Computed values

We ran PBEsol on CaV2S4 (Pnma) (remark: doubtful: the average over energy may be far from the value at the Fermi level itself, and can even change the other way) and found that its average DOS within approximately ±0.4 eV of the Fermi level is 0.643 states/eV per atom.
When orthorhombic Lu6Zn4CdSi (Cmmm) is calculated with BEEF-vdW, the average DOS within approximately ±0.4 eV of the Fermi level is 0.643 states/eV per atom.
We ran PBEsol on orthorhombic HfTiVN4 (Cmc21) and found that its average DOS within approximately ±0.4 eV of the Fermi level is 0.311 states/eV per atom.
When Pd5Bi (Cmme) (+2.25% uniaxial strain along [100]) is calculated with r2SCAN-L, the average DOS within approximately ±0.4 eV of the Fermi level is 0.749 states/eV per atom.
We ran LDA on trigonal TiMoSiC3 (P3m1) and found that its average DOS within approximately ±0.4 eV of the Fermi level is 0.235 states/eV per atom.
When orthorhombic Hf3Zr2TiAg6 (Cmm2) is calculated with HSE06, the average DOS within approximately ±0.4 eV of the Fermi level is 0.441 states/eV per atom.
When tetragonal IrMn (P4/mmm) is calculated with HISS, the average DOS within approximately ±0.4 eV of the Fermi level is 0.684 states/eV per atom and the largest local spin magnetic moment μ_spin is 4.054 μB.
We ran mBEEF on Ru2Co8In5Ga (I4/mmm) and found that its average DOS within approximately ±0.4 eV of the Fermi level is 0.594 states/eV per atom, its near-EF spin polarization is -26.29 % and its largest local spin magnetic moment μ_spin is 1.841 μB.
We ran r2SCAN on tetragonal HfZrPd6 (P4/mmm) (remark: doubtful: the average over energy may be far from the value at the Fermi level itself, and can even change the other way) and found that its average DOS within approximately ±0.4 eV of the Fermi level is 0.577 states/eV per atom.
We ran PBEsol on HfTiV2Pd12 (I4/mmm) and found that its average DOS within approximately ±0.4 eV of the Fermi level is 0.689 states/eV per atom and its largest local spin magnetic moment μ_spin is 1.380 μB.
When TiPdGe (Pnma) is calculated with PBEsol, the average DOS within approximately ±0.4 eV of the Fermi level is 0.470 states/eV per atom.
We ran HISS on ZrNbMo2Cr4C4 (I4mm) (at 7.5 GPa) and found that its average DOS within approximately ±0.4 eV of the Fermi level is 0.413 states/eV per atom.
When trigonal Nb2Co8NiAl (P3m1) is calculated with vdW-DF, the average DOS within approximately ±0.4 eV of the Fermi level is 1.366 states/eV per atom, the near-EF spin polarization is -10.52 % and the largest local spin magnetic moment μ_spin is 1.011 μB.
When monoclinic HfTi2PdNi3P4 (Pm) ((001) plane strained biaxially by +1%) is calculated with MGGAC, the average DOS within approximately ±0.4 eV of the Fermi level is 0.333 states/eV per atom.
We ran rev-vdW-DF2 on W3ZrS7Te (P3m1) (+1.6% biaxial strain in the (0001) plane) and found that its average DOS within approximately ±0.4 eV of the Fermi level is 0.177 states/eV per atom, its E_strain is 7.114 meV atom⁻¹ and its average of the two in-plane principal stresses (tension taken as positive) is 3.593 GPa.
When trigonal Ta2TiSi3C6 (P3m1) is calculated with MN15-L, the average DOS within approximately ±0.4 eV of the Fermi level is 0.293 states/eV per atom.
When orthorhombic MgTi2O4 (Cmcm) ((001) plane strained biaxially by -3%) is calculated with PBEsol, the average DOS within approximately ±0.4 eV of the Fermi level is 0.372 states/eV per atom, the E_strain is 24.06 meV atom⁻¹ and the average of the two in-plane principal stresses (tension taken as positive) is -13.47 GPa.
When orthorhombic Cu4In3Bi (Pmm2) is calculated with MVS, the average DOS within approximately ±0.4 eV of the Fermi level is 0.351 states/eV per atom.
When YSc3Sb3Te (Imma) is calculated with OFR2, the average DOS within approximately ±0.4 eV of the Fermi level is 0.370 states/eV per atom.
When tetragonal NbMoO5 (P4/n) (lattice parameters set to VMoO5 values) is calculated with mBEEF (remark: doubtful), the average DOS within approximately ±0.4 eV of the Fermi level is 0.344 states/eV per atom.
We ran revTPSS on HfZrTi6N8 (Fmmm) (+4.5% shear strain between [100] and [010]) and found that its average DOS within approximately ±0.4 eV of the Fermi level is 0.400 states/eV per atom.
We ran PBEsol on cubic Au9In4 (P-43m) and found that its average DOS within approximately ±0.4 eV of the Fermi level is 0.205 states/eV per atom.
When DyCuPb (F-43m) is calculated with PBEsol, the average DOS within approximately ±0.4 eV of the Fermi level is 2.039 states/eV per atom, the near-EF spin polarization is -87.43 % and the largest local spin magnetic moment μ_spin is 4.729 μB.
When In7Pb5 (Pmm2) is calculated with vdW-DF3-opt1, the average DOS within approximately ±0.4 eV of the Fermi level is 0.462 states/eV per atom.